Simulation summary

TiTaW2 (Pmmm, orthorhombic) by DFT-PBE -> density of states within about 0.2 eV of the Fermi level 1.219 states/eV per atom, mean Fermi velocity 4.586 10⁵ m/s